First-principles data

| crystal | space group | case | theory | result | observed |
|---|---|---|---|---|---|
| ZrHf₂GeO₈ | I-42m | - | DFT-r2SCAN | mass per unit volume 8.26 g/cm3; energy relative to competing phases 11 meV per atom; cohesive energy (E_coh) 7.04 eV atom⁻¹ | - |
| BiIn₃Se | P2₁/m | - | r2SCAN+rVV10 | mass per unit volume 7.01 g/cm3; energy relative to competing phases 61 meV per atom; cohesive energy (E_coh) 2.85 eV atom⁻¹; electronic DOS g(EF) 0.01 per eV per atom | - |
| Ag₂PdSe | Cmcm | - | DFT-r2SCAN | mass per unit volume 8.99 g/cm3; energy relative to competing phases 37 meV per atom; cohesive energy (E_coh) 3.25 eV atom⁻¹; electronic DOS g(EF) 0.12 per eV per atom | - |
| β-Co | - | spin polarisation off | DFT-r2SCAN | mass per unit volume 9.88 g/cm3; cohesive energy (E_coh) 4.20 eV atom⁻¹; electronic DOS g(EF) 1.853 per eV per atom | Co (fcc, Fm-3m): density 8.8 g/cm³ (298 K), cohesive energy 440 kJ/mol (heat of atomization at 298 K) |
| CdAlSbTe | R3m | - | r2SCAN+rVV10 | mass per unit volume 4.96 g/cm3; energy relative to competing phases 201 meV per atom; cohesive energy (E_coh) 2.77 eV atom⁻¹; electronic DOS g(EF) 0.14 per eV per atom | - |
| Ga₅AgBa₇Se₁₅ | P31c | - | r2SCAN+rVV10 | mass per unit volume 5.32 g/cm3; energy relative to competing phases 0 meV per atom; cohesive energy (E_coh) 4.24 eV atom⁻¹ | - |
| post-perovskite IrNaO₃ | - | - | DFT-r2SCAN | mass per unit volume 7.84 g/cm3; energy relative to competing phases -7 meV per atom; cohesive energy (E_coh) 4.53 eV atom⁻¹; electronic DOS g(EF) 0.47 per eV per atom | - |
| AlCaSr₂O₄F | Fmmm | - | DFT-r2SCAN | mass per unit volume 4.48 g/cm3; energy relative to competing phases 15 meV per atom; cohesive energy (E_coh) 5.76 eV atom⁻¹ | - |
| Cs2UF7 | P21/c | - | r2SCAN+rVV10 | mass per unit volume 5.23 g/cm3; energy relative to competing phases 82 meV per atom; cohesive energy (E_coh) 4.93 eV atom⁻¹ | - |
| HfCu₄Te₄ | P-43m | - | DFT-r2SCAN | mass per unit volume 7.04 g/cm3; energy relative to competing phases 54 meV per atom; cohesive energy (E_coh) 3.80 eV atom⁻¹ | - |
| GeSiTe3 | P-31m | - | r2SCAN+rVV10 | mass per unit volume 5.51 g/cm3; energy relative to competing phases 10 meV per atom; cohesive energy (E_coh) 3.33 eV atom⁻¹; electronic DOS g(EF) 0.46 per eV per atom | - |
| MnRhGe | Ima2 | - | DFT-r2SCAN | mass per unit volume 8.68 g/cm3; energy relative to competing phases -81 meV per atom; cohesive energy (E_coh) 4.71 eV atom⁻¹; electronic DOS g(EF) 0.37 per eV per atom | - |
| chalcopyrite GaAgSe₂ | - | - | DFT-r2SCAN | mass per unit volume 5.60 g/cm3; energy relative to competing phases -39 meV per atom; cohesive energy (E_coh) 3.23 eV atom⁻¹ | density 5.741 g/cm³ (tetragonal, single crystal), cohesive energy 3.651 eV per atom (mass spectrometry) |
| YSc2Mg2 | I4/mmm | - | DFT-r2SCAN | mass per unit volume 2.96 g/cm3; energy relative to competing phases 22 meV per atom; cohesive energy (E_coh) 3.16 eV atom⁻¹; electronic DOS g(EF) 0.89 per eV per atom | - |
| ZnSr₂Si₂O₇ | P-42₁m | - | DFT-r2SCAN | mass per unit volume 4.10 g/cm3; energy relative to competing phases -22 meV per atom; cohesive energy (E_coh) 5.88 eV atom⁻¹ | - |
| ReW₂Ti | Immm | - | DFT-r2SCAN | mass per unit volume 16.12 g/cm3; energy relative to competing phases 28 meV per atom; cohesive energy (E_coh) 7.28 eV atom⁻¹; electronic DOS g(EF) 0.45 per eV per atom | - |
| ZnNi₁₆Y₂ | R3m | - | DFT-r2SCAN | mass per unit volume 8.36 g/cm3; energy relative to competing phases 17 meV per atom; cohesive energy (E_coh) 4.62 eV atom⁻¹; electronic DOS g(EF) 1.08 per eV per atom | - |
| Lu3Cu3Ga8 | Immm | - | DFT-r2SCAN | mass per unit volume 9.05 g/cm3; energy relative to competing phases 3 meV per atom; cohesive energy (E_coh) 3.85 eV atom⁻¹; electronic DOS g(EF) 0.30 per eV per atom | - |
| Sn₂P₂S₆ | R-3 | - | r2SCAN+rVV10 | mass per unit volume 3.39 g/cm3; energy relative to competing phases 65 meV per atom; cohesive energy (E_coh) 3.61 eV atom⁻¹ | Sn2P2S6 (monoclinic, second modification): density 3.6 g/cm³ |
| Fe5Ga3Ge2 | Cmcm | - | DFT-r2SCAN | mass per unit volume 7.64 g/cm3; energy relative to competing phases 45 meV per atom; cohesive energy (E_coh) 4.01 eV atom⁻¹; electronic DOS g(EF) 0.36 per eV per atom | - |
| Al₆CoSi₂ | P-62m | - | DFT-r2SCAN | mass per unit volume 3.38 g/cm3; energy relative to competing phases 73 meV per atom; cohesive energy (E_coh) 4.06 eV atom⁻¹; electronic DOS g(EF) 0.18 per eV per atom | - |
| Ta₃Ho₂Ge₄ | P2₁/c | - | DFT-r2SCAN | mass per unit volume 11.66 g/cm3; energy relative to competing phases -61 meV per atom; electronic DOS g(EF) 0.40 per eV per atom | - |
| Ir₃Si | I4/mcm | - | DFT-PBEsol | mass per unit volume 18.48 g/cm3; energy relative to competing phases -2 meV per atom; electronic DOS g(EF) 0.58 per eV per atom | density 18.52 g/cm³ (SeTl type) |
| ZrCuSiAs-type ZnLaAsO | P4/nmm | - | DFT-r2SCAN | mass per unit volume 6.43 g/cm3; energy relative to competing phases -130 meV per atom; cohesive energy (E_coh) 4.86 eV atom⁻¹ | - |